First-principles data

Task: estimate the RPBE//r2SCAN+rVV10 result for the reaction O-SiH2(NMe2)* + NH3 → O-SiH2(NH2)* + HNMe2 (co-reactant's ligand exchange; following O-H* + SiH2(NMe2)2 → O-SiH2(NMe2)* + HNMe2; the grafted Si is bonded to one O of the surface) on α-cristobalite SiO2(101) at a hydroxyl coverage of 4.9 nm⁻² (one OH per silanol Si) (1.63 nm² surface cell) (remark: r2SCAN+rVV10 missed its lab check on barriers; a higher saddle may lie on the way).
Answer: forward barrier from the adsorbed state 1.00 eV, energy of the activated complex with the isolated reactants taken as zero 0.65 eV, reverse barrier from the adsorbed products 0.95 eV and overall Ea (max. rise from any state to a later state, incl. desorption) 1.00 eV

Q: What does r2SCAN molecular dynamics give for one impact of a neutral 25 eV Ar atom on initially bare monoclinic HfO2(-111), after adding 10.7 HF per nm² (incident along the normal, on a line that passes 1.26 Å from H 0.3 Å below the top and 1.79 Å from F 0.2 Å below the top, slab at 0 K, depths below the host's highest atom, negative above it) (remark: the total energy wasn't well conserved; one trajectory, not a mean)?
A: The PE gain (t = 35.8 fs) is 9.59 eV, the PE gain (t = 44.8 fs) is 17.11 eV, the PE gain (t = 84.7 fs) is 13.58 eV, the PE gain (t = 118.7 fs) is 13.21 eV, the PE gain (t = 134.4 fs) is 11.63 eV and the PE gain (t = 166.2 fs) is 11.33 eV.